SrFeRhP2 (space group I-4m2) was studied in DFT-r2SCAN, where its EFG tensor eigenvalue Vzz for Rh equals 4.73 ×10²¹ V/m², its quadrupole asymmetry parameter for rhodium equals 0.06, its EFG tensor eigenvalue Vzz for P equals -1.68 ×10²¹ V/m² and its quadrupole asymmetry parameter for phosphorus equals 0.32.

Sc4SnC2Bi (space group P-6m2) was studied in DFT-r2SCAN, where its EFG tensor eigenvalue Vzz for Sn equals -40.0 ×10²¹ V/m², its quadrupole asymmetry parameter for tin equals 0.00, its EFG tensor eigenvalue Vzz for C equals 0.53 ×10²¹ V/m², its quadrupole asymmetry parameter for carbon equals 0.00, its EFG tensor eigenvalue Vzz for Bi equals -80.1 ×10²¹ V/m² and its quadrupole asymmetry parameter for bismuth equals 0.00.

CaRhAs (space group P213) was studied in DFT-r2SCAN, where its EFG tensor eigenvalue Vzz for Ca equals 1.06 ×10²¹ V/m², its quadrupole asymmetry parameter for calcium equals 0.00, its magnitude of CQ(Ca) equals 1.05 MHz, its highest ν_NQR(Ca) equals 0.224 MHz, its EFG tensor eigenvalue Vzz for Rh equals 2.97 ×10²¹ V/m² and its quadrupole asymmetry parameter for rhodium equals 0.00.

NiCa (space group #194) was studied in r2SCAN+rVV10, where its EFG tensor eigenvalue Vzz for Ca equals -1.05 ×10²¹ V/m², its quadrupole asymmetry parameter for calcium equals 0.00, its magnitude of CQ(Ca) equals 1.04 MHz and its highest ν_NQR(Ca) equals 0.222 MHz.

Within r2SCAN+rVV10, Rb2AgPbCl6 (space group P21/c) is found to have an EFG tensor eigenvalue Vzz for Rb of 1.59 ×10²¹ V/m², a quadrupole asymmetry parameter for rubidium of 0.56, a magnitude of CQ(Rb) of 5.12 MHz and a highest ν_NQR(Rb) of 2.69 MHz.

Within DFT-r2SCAN, Ti2N2S (space group #194) is found to have an EFG tensor eigenvalue Vzz for Ti of 1.81 ×10²¹ V/m², a quadrupole asymmetry parameter for titanium of 0.00, a magnitude of CQ(Ti) of 10.8 MHz, a highest ν_NQR(Ti) of 2.32 MHz, an EFG tensor eigenvalue Vzz for N of -0.19 ×10²¹ V/m² and a quadrupole asymmetry parameter for nitrogen of 0.00.

Within DFT-r2SCAN, Zn14AgSc (space group #38) is found to have an EFG tensor eigenvalue Vzz for Sc of -0.72 ×10²¹ V/m², a quadrupole asymmetry parameter for scandium of 0.56, a magnitude of CQ(Sc) of 3.85 MHz, a highest ν_NQR(Sc) of 0.797 MHz, an EFG tensor eigenvalue Vzz for Ag of -3.80 ×10²¹ V/m² and a quadrupole asymmetry parameter for silver of 0.32.

Within DFT-r2SCAN, ZnNbO3F (space group C2/m) is found to have an EFG tensor eigenvalue Vzz for Zn of -6.57 ×10²¹ V/m², a quadrupole asymmetry parameter for zinc of 0.56, a magnitude of CQ(Zn) of 19.4 MHz, a highest ν_NQR(Zn) of 5.51 MHz, an EFG tensor eigenvalue Vzz for Nb of 4.96 ×10²¹ V/m² and a quadrupole asymmetry parameter for niobium of 0.13.

Zr4PTe4 (space group #12) was studied in r2SCAN+rVV10, where its EFG tensor eigenvalue Vzz for P equals -1.22 ×10²¹ V/m² and its quadrupole asymmetry parameter for phosphorus equals 0.63.

Al4Cu4Ba3 (space group #217) was studied in DFT-r2SCAN, where its EFG tensor eigenvalue Vzz for Ba equals -16.0 ×10²¹ V/m², its quadrupole asymmetry parameter for barium equals 0.00, its magnitude of CQ(Ba) equals 91.5 MHz, its highest ν_NQR(Ba) equals 45.7 MHz, its EFG tensor eigenvalue Vzz for Cu equals -2.66 ×10²¹ V/m² and its quadrupole asymmetry parameter for copper equals 0.00.

Within r2SCAN+U+rVV10, VSnRbCl6 (space group #149) is found to have an EFG tensor eigenvalue Vzz for Rb of -1.74 ×10²¹ V/m², a quadrupole asymmetry parameter for rubidium of 0.00, a magnitude of CQ(Rb) of 5.63 MHz, a highest ν_NQR(Rb) of 2.82 MHz, an EFG tensor eigenvalue Vzz for Sn of 3.48 ×10²¹ V/m² and a quadrupole asymmetry parameter for tin of 0.00.

Within DFT-r2SCAN, In3Ir2MgCa2 (space group #8) is found to have an EFG tensor eigenvalue Vzz for Mg of 1.59 ×10²¹ V/m², a quadrupole asymmetry parameter for magnesium of 0.44, a magnitude of CQ(Mg) of 7.65 MHz and a highest ν_NQR(Mg) of 2.22 MHz.

Within DFT-r2SCAN, SnZn2Rh4Si (space group #123) is found to have an EFG tensor eigenvalue Vzz for Rh of 2.55 ×10²¹ V/m², a quadrupole asymmetry parameter for rhodium of 0.37, an EFG tensor eigenvalue Vzz for Sn of -6.57 ×10²¹ V/m², a quadrupole asymmetry parameter for tin of 0.00, an EFG tensor eigenvalue Vzz for Si of -0.57 ×10²¹ V/m² and a quadrupole asymmetry parameter for silicon of 0.00.

Within DFT-r2SCAN, Zn3V4Sc2N3 (space group #15) is found to have an EFG tensor eigenvalue Vzz for Sc of 2.65 ×10²¹ V/m², a quadrupole asymmetry parameter for scandium of 0.05, a magnitude of CQ(Sc) of 14.1 MHz and a highest ν_NQR(Sc) of 3.02 MHz.

La2ZnSi3 (space group P-6m2) was studied in DFT-r2SCAN, where its EFG tensor eigenvalue Vzz for La equals 1.26 ×10²¹ V/m², its quadrupole asymmetry parameter for lanthanum equals 0.00, its magnitude of CQ(La) equals 6.26 MHz, its highest ν_NQR(La) equals 1.34 MHz, its EFG tensor eigenvalue Vzz for Zn equals 5.30 ×10²¹ V/m² and its quadrupole asymmetry parameter for zinc equals 0.00.

Within DFT-r2SCAN, Sn2MoTi5 (space group #139) is found to have an EFG tensor eigenvalue Vzz for Mo of 8.45 ×10²¹ V/m², a quadrupole asymmetry parameter for molybdenum of 0.04, a magnitude of CQ(Mo) of 4.49 MHz, a highest ν_NQR(Mo) of 1.35 MHz, an EFG tensor eigenvalue Vzz for Sn of -9.27 ×10²¹ V/m² and a quadrupole asymmetry parameter for tin of 0.05.